DFT results

crystal; symmetry; case; method; work function Φ [eV]
HfNb2Si2; P4/mbm; (100) surface, 6.8 Å film; DFT (PBEsol); 4.20